Simulation summary

Within r²SCAN+rVV10//rev-vdW-DF2, SiF on Ir(100) (remark: the same calculation in rev-vdW-DF2 missed its lab check) is found to have a formation energy (against HF(g), SiH4(g) and H2(g)) of -4.55 eV.